Calculated properties

crystal  space group  case  theory  remark  result
amorphous In-Ga-Zn-O (In:Ga:Zn = 2:3:1)  -  Zn atom (neighbours O at 1.99, 2.01, 2.03 and 2.10 Å; H at 1.86 Å; nearest metal Ga at 2.81 Å; 1.86 Å from the defect) at interstitial H (charge 0; as H on metal; nearest metals Zn at 1.9 Å, Zn at 1.9 Å, In at 2.8 Å, In at 3.0 Å and Ga at 3.2 Å)  LAK on r2SCAN geometries  a learned potential made the glass; the isotropic part lacks core polarization; this form is never the stable one in HSE06  ⁶⁷Zn Fermi contact coupling constant -27.3 MHz; smallest-magnitude principal component of the zinc-67 hyperfine interaction -15.4 MHz; intermediate-magnitude principal component of the zinc-67 hyperfine interaction -24.4 MHz; principal value of A(⁶⁷Zn) with the largest magnitude -42.2 MHz
aqueous-phase reaction between HF and Ge(OH)$_{2}$(SiH$_{3}$)$_{2}$ forming GeF(OH)$_{2}$(SiH$_{3}$) and SiH$_{4}$  -  un-ionized molecules at 1 M in pure water, without explicit solvation  ωB97M-V/C-PCM//B3LYP-D4  checked against only a few measurements  reaction free energy at 25 °C -73.4 kJ mol⁻¹
wurtzite GaN doped with 50% Sc on the cation sites  -  film orientation (0001), -2% biaxial strain, single quasi-random Ga$_{24}$Sc$_{24}$N$_{48}$ supercell, lowest unconstrained path located for switching 48 formula units  HSE06 on r2SCAN+rVV10 geometries  not checked against measurements  ferroelectric switching barrier 70.9 meV per formula unit
adsorbed MoCl$_{5}$ on a fluorinated α-Al$_{2}$O$_{3}$ (0001) surface carrying 15.3 bridging F atoms per nm²  -  adsorbed as the whole molecule, 0.73 per square nanometre  RPBE-D3//r2SCAN+rVV10  not checked against measurements  adsorption energy (negative if bound) -0.41 eV
methylated amorphous SiO$_{2}$ as a model for SiOCH, with 2.8 Si–CH$_{3}$ nm⁻² and 1.4 OH nm⁻²  -  reaction O-[C4H12NSi]* + Ru(dmpd)2 → O-Ru(dmpd)* + [C4H12NSi]dmpd (Ru(dmpd)2 = bis(2,4-dimethylpentadienyl)ruthenium) at a full inhibitor layer of bis(dimethylamino)dimethylsilane (bound by SiMe2(NMe2)2 + H* → SiC4H12N* + C2H7N; 0.7 per nm²), slab cell with a surface area of 1.45 nm²  HSE06-D3(BJ)//r2SCAN+rVV10  not checked against measurements; from a constrained structure, not a true saddle; one patch of a glass that a learned potential made; the slab may have a lower form  apparent activation energy relative to the separated reactants 4.34 eV; ΔE‡ (from the adsorbed state) 5.15 eV
a free-standing (110) film of 6 cation layers cut from tetragonal (P42/nmc) ZrO2  -  indexed on a 3.6 × 3.6 × 5.2 Å cell, with 1 NH3 taken up on each face per 26 Å² cell  one-shot HSE06 on r2SCAN+rVV10 orbitals and geometries  not checked against measurements; it may have no barrier to the lower form; sensitive to the arrangement of H; only metastable  Δ(E$_{vac}$ − E$_{VBM}$) relative to the bare film (bulk VBM, mean of the two faces) -1.40 eV
4H-SiC  -  B–B complex (B$_{Si}$–B$_{Si}$), 4H polytype, charge -1, spin 1/2, on the hexagonal site of Si and the hexagonal site of Si, about C1 symmetry, nucleus: C with 4 Si at 1.88 to 1.89 Å, 2.95 Å from the atom with the most spin  r2SCAN on HSE06 geometries  -  integrated spin magnetization in the atom's Voronoi volume 0.034 electrons
beta-Ga$_{2}$O$_{3}$  C2/m  interstitial N atom, charge 0, spin 1/2, about C1 symmetry, nucleus: O with 1 N at 1.32 Å and 1 Ga at 1.90 Å, 1.32 Å from the atom with the most spin  r2SCAN on HSE06 geometries  in a test radical the isotropic part was over 25% off the all-electron value  isotropic ¹⁷O HFCC -42.7 MHz; ¹⁷O dipolar hyperfine coupling T (A∥ = a$_{iso}$ + 2T) -44.5 MHz
titanium boride (TiB)  Pnma  structure optimized with r2SCAN, axes chosen so that a > c > b  r2SCAN + Boltzmann transport with a constant mean free path  this method missed its lab check; so anisotropic that a polycrystal's value can lie far from the mean  1/(e·abs(mean R$_{H}$)) at 295 K 7.26 ×10²² cm⁻³; μ$_{H}$(295 K) per nm of mean free path 0.818 cm² V⁻¹ s⁻¹
gaseous TMCTS⁺  -  doublet, cation of: 2,4,6,8-tetramethylcyclotetrasiloxane  ωB97X-D3(BJ)  -  lowest CH$_{3}$ group spin population (Hirshfeld) 0.00; highest CH$_{3}$ group spin population (Hirshfeld) 0.65; lowest SiH group spin population (Hirshfeld) 0.00; highest SiH group spin population (Hirshfeld) 0.21; minimum Hirshfeld spin population on any O atom 0.00; maximum Hirshfeld atomic spin population for O 0.07
β-Si3N4(0001) with 6.0 OH and 6.0 NH per nm²  -  MoCl5 adsorbed on a full inhibitor layer of (dimethylamino)trimethylsilane (bound by SiMe3(NMe2) + H* → SiC3H9* + C2H7N; 2.0 per nm²), less one molecule per cell,, 1.50 nm² cell  transition-state theory on rev-vdW-DF2//r2SCAN+rVV10  not checked against measurements; the slab has a lower form; with estimated vibrations  Arrhenius E$_{a}$ for molecular desorption at 400 °C 1.15 eV; log10 of the molecular desorption rate constant in s⁻¹ at 250 °C 6.5; log10 of the molecular desorption rate constant in s⁻¹ at 400 °C 9.0; log10 of the molecular desorption rate constant in s⁻¹ at 550 °C 10.5
the aqueous cleavage of the Si-N bond of Si(NH2)3-N(SiH3)2 (a cluster model of silicon nitride) by HF with acetic acid  -  3 further explicit waters, etchant at 1 mol/L, its parts already together, associative path  ωB97M-V/SMD//B3LYP-D4  this method missed its lab check; probably overstates the barrier, as another protonated group would leave first; another path, with a much lower barrier, may be taken instead; ωB97M-V's Si-N barriers are far below those from measured etch rates  gas-phase electronic contribution to ΔG‡ at 25 °C 87.0 kJ mol⁻¹; solvation contribution to the Gibbs free energy of activation (implicit solvent, 25 °C) -3.1 kJ mol⁻¹; ΔZPVE term in ΔG‡ (25 °C) -4.4 kJ mol⁻¹; ΔH$_{therm}$ contribution to ΔG‡(25 °C) -2.6 kJ mol⁻¹; entropic barrier −TΔS‡ at 25 °C 5.7 kJ mol⁻¹
amorphous In-Ga-Zn-O (In:Ga:Zn = 3:1:2)  -  O atom (bonded to 2 In and 1 Ga; 3.34 Å from the defect) at an O vacancy holding one H (charge -1; as H on metal; the missing O was bonded to 2 In and 2 Zn; nearest metals In at 1.3 Å, In at 1.7 Å, In at 2.8 Å, Zn at 3.8 Å and Ga at 3.8 Å)  DFT-r2SCAN  such values missed their lab check; a learned potential made the glass; metals trap two of the electrons, and in HSE06 such forms are almost never as stable as charge +1  C_Q(¹⁷O) 4.93 MHz; η (EFG) 0.57
pristine Cu(111) against a methylated amorphous SiO$_{2}$ model of SiOCH bearing 2.8 Si-CH$_{3}$ and 1.4 OH groups per nm²  -  initial uptake of TaCl5 after the inhibitor aniline (100 Pa; a full layer wherever it stays), partial pressure of the precursor: 10 Pa  transition-state theory on optB88-vdW//r2SCAN+rVV10 (no better than guessing on published processes)  r2SCAN+rVV10 missed its lab check on sticking probabilities; first steps on ideal surfaces, not a film's selectivity; one patch of a glass that a learned potential made; the limits are for a further step that takes 1 s or no time; the slab may have a lower form; this approach missed its lab check on selectivity; uptake on SiOCH is rough  lower limit of log10 r$_{uptake}$(Cu(111)) − log10 r$_{uptake}$(SiOCH) at 250 °C -4.2; lower limit of log10 r$_{uptake}$(Cu(111)) − log10 r$_{uptake}$(SiOCH) at 400 °C -6.0; lower limit of log10 r$_{uptake}$(Cu(111)) − log10 r$_{uptake}$(SiOCH) at 550 °C -7.1; maximum log10 ratio of uptake rates, Cu(111) over SiOCH, at 250 °C (upper bound) 0.6; maximum log10 ratio of uptake rates, Cu(111) over SiOCH, at 400 °C (upper bound) 1.3; maximum log10 ratio of uptake rates, Cu(111) over SiOCH, at 550 °C (upper bound) 1.6
interstitial H in a stack of amorphous SiO2 between TaN(001) electrodes with 4.0 more O per nm²  -  1.6 Å from the electrode's outer plane at interface 1, 8.0×10¹³ per cm²  DFT-HSE06  one site in one model; only its sign was checked against measurements  electron injection barrier shift (positive = EWF increase) 0.25 eV
clean tungsten (110) surface  -  reaction Mo(PhEt)2 → C16H19Mo* + H* (by C-H scission; Mo(PhEt)2 = bis(ethylbenzene)molybdenum) at a full inhibitor layer of ethanol (bound by EtOH → C2H5O* + ½ H2; 6.7 per nm²), less one molecule per cell,, slab cell with a surface area of 1.48 nm²  optB88-vdW//r2SCAN+rVV10  not checked against measurements; an unconfirmed saddle; the inhibitors move aside, over an unknown barrier; the reference layer relaxed to a lower form  apparent activation energy relative to the separated reactants 0.92 eV; ΔE‡ (from the adsorbed state) 1.58 eV; ΔE$_{TS}$, inhibited minus uninhibited surface, each at its best site 3.81 eV
dissociative electron attachment to gas-phase SiH(SH) producing SiH⁻ and SH  -  -  r2SCAN-D4//ωB97X-D3(BJ)  not checked against measurements  E$_{th}$ (thermochemical, 0 K) 2.34 eV
wurtzite-structure AlN with 6.25% anion-site occupancy by oxygen and 2.08% charge-compensating metal-site vacancies  -  (0001) film at +1% biaxial strain, Al47N45O3 cell, single domain  DFT-r2SCAN  not checked against measurements  stiffness coefficient C11 372 GPa; stiffness coefficient C12 118 GPa; stiffness coefficient C13 102 GPa; stiffness coefficient C33 337 GPa; stiffness coefficient C44 121 GPa
N on O's site in amorphous InGaZnO4  -  at an O site originally bonded to Ga at 1.88 Å, Ga at 1.96 Å, Zn at 2.08 Å, In at 2.28 Å  DFT-HSE06  a learned potential made the glass; not checked against measurements, and a related check on crystals missed; the RPA puts such levels lower in energy; one site in one model  charge-state transition level (−1/+1) under the CBM 0.74 eV
clean molybdenum (110) surface  -  reaction Mo(PhEt)2 → C16H19Mo* + H* (by C-H scission; Mo(PhEt)2 = bis(ethylbenzene)molybdenum) at a full inhibitor layer of aniline (bound by aniline → C6H6N* + ½ H2; 2.6 per nm²), slab cell with a surface area of 1.54 nm²  r2SCAN+rVV10  a spectator ligand has slipped on or left its metal; an unconfirmed saddle; the inhibitors move aside, over an unknown barrier  net Bader charge of the reacting Mo atom at the TS 0.23 e; net Bader charge of the reacting C atom at the TS -0.42 e; net Bader charge of the reacting H atom at the TS -0.16 e
reaction W(N(CH3)2)2* → W(N(CH3)2)* + N(CH3)2* on Si-terminated tetragonal WSi2(112)  -  -  r2SCAN+rVV10//rev-vdW-DF2  this method puts whole depositions too far uphill  surface reaction energy ΔE, each adsorbate in its own cell 0.01 eV
gas-phase reaction NbF4(OtBu) → NbF4 + OtBu  -  -  a collision-limit estimate on CCSD(T)//PBE0-D3(BJ)  not checked against measurements  log10 of the upper limit to the high-pressure-limit rate constant (s⁻¹) at 200 °C -25.8; log10 of the upper limit to the high-pressure-limit rate constant (s⁻¹) at 300 °C -17.9; log10 of the upper limit to the high-pressure-limit rate constant (s⁻¹) at 400 °C -12.3
intermetallic LiYGa$_{4}$  P$\bar{6}$m2  DFT-r2SCAN optimised crystal structure  r2SCAN+SOC  -  specific Sharvin conductance, (0001) plane 0.0695 ×10¹⁵ S/m²; specific Sharvin conductance, (10$\bar{1}$0) plane 0.0823 ×10¹⁵ S/m²; specific Sharvin conductance, (11$\bar{2}$0) plane 0.0827 ×10¹⁵ S/m²; specific Sharvin conductance, (10$\bar{1}$1) plane 0.0816 ×10¹⁵ S/m²
amorphous In-Ga-Zn-O (In:Ga:Zn = 5:1:3)  -  O atom (bonded to 3 In and 1 Zn; 2.77 Å from the defect) (the highest in shift of 3 such) at interstitial H (charge -1; as H on metal; nearest metals In at 2.0 Å, In at 2.0 Å, Zn at 2.4 Å, Zn at 2.8 Å and In at 3.6 Å)  DFT-r2SCAN  not checked against measurements; a learned potential made the glass; usually not the lowest form at this charge; without the cell's charged background, about 0.2 eV higher per unit of positive charge; with the core hole its sign may differ  initial-state ΔBE(O 1s) vs. the O mean in the defect-free film 0.09 eV; O 1s binding energy shift without final-state effects, relative to the same atom in the absence of the defect 0.00 eV
bare Ru(0001) versus amorphous Si3N4 with 4.3 NH2 and 4.3 NH per nm²  -  initial uptake of tricarbonyl(2,3-dimethylbutadiene)ruthenium after the inhibitor (dimethylamino)trimethylsilane (100 Pa; a layer with a one-molecule gap in each cell wherever it stays), precursor at 10 Pa  transition-state theory on r2SCAN+rVV10 (no better than guessing on published processes)  this method missed its lab check on sticking probabilities; first steps on ideal surfaces, not a film's selectivity; one patch of a glass that a learned potential made; the slab has a lower form; this approach missed its lab check on selectivity; uptake on Ru(0001) may be too high  log10 of the Ru(0001)/Si$_{3}$N$_{4}$ uptake rate ratio at 150 °C 17.0; log10 of the Ru(0001)/Si$_{3}$N$_{4}$ uptake rate ratio at 250 °C 14.6; log10 of the Ru(0001)/Si$_{3}$N$_{4}$ uptake rate ratio at 350 °C 12.9
elementary step CH$_{2}$C(O)CHCC(CC)CC* + * → CH$_{2}$C(O)CHCC(C)CC* + C* on Ru(10$\bar{1}$1)  -  -  harmonic transition-state theory on r2SCAN+rVV10//rev-vdW-DF2  the same calculation in rev-vdW-DF2 missed its lab check on barriers  log₁₀ of the forward rate constant k$_{f}$ (s⁻¹) at 200 °C 2.2; log₁₀ of the forward rate constant k$_{f}$ (s⁻¹) at 300 °C 4.1; log₁₀ of the forward rate constant k$_{f}$ (s⁻¹) at 400 °C 5.4; log10 of the backward rate constant in site⁻¹ s⁻¹ at 300 °C and unit coverages -3.3
bixbyite In$_{2}$O$_{3}$  -  H–N complex (H$_{i}$–N$_{O}$), charge 0, atom: O with 4 In at 2.11 to 2.28 Å, 2.8 Å from the defect  PBEsol ΔSCF on r2SCAN geometries  such values missed their lab check  O 1s core-level binding energy shift from the defect-free crystal -0.19 eV
Ta  Im-3m  randomly placed interstitial C atoms, 12.0 per 100 lattice sites, atoms at rest, averaged over directions  LDA + Kubo-Greenwood on PBEsol geometries  not checked against measurements  residual resistivity ρ$_{0}$ 59.5 μΩ cm; residual electrical resistivity normalized by defect concentration 5.0 μΩ cm per % of sites
cluster of 2 Pt atoms on a 1L h-BN sheet  -  non-reacted adsorption configuration  r2SCAN+rVV10  this method missed its lab check  energy of the heaped or upright form less the flat-lying form -0.43 eV
gas-phase negative ion formation via e⁻ + OsF$_{3}$ → OsF$_{2}$ + F⁻  -  -  ωB97M-V//ωB97X-D3(BJ)  not checked against measurements  E$_{th}$ (thermochemical, 0 K) 0.46 eV
non-crystalline GeS$_{2}$  -  one Ar atom, closest guest–host pair Ar···S at 3.02 Å, in one cell's bottleneck centred 2.53 Å from the nearest atom of the glass without the guest  r2SCAN+rVV10  not checked against measurements; a learned potential made the glass; the top is approximate, as no saddle converged  permeation barrier (highest point on the lowest-barrier path through the glass, relative to the free gas) 0.54 eV; migration energy E$_{m}$ (deepest site to the peak of the lowest-barrier path across the glass) 0.78 eV; ZPE correction to the activation energy of permeation 0.02 eV
gas-phase dissociation HfCp(OMe)3⁺ → Hf(OMe)3 + Cp⁺  -  -  ωB97M-V//ωB97X-D3(BJ)  not checked against measurements  dissociation energy at 0 K 4.47 eV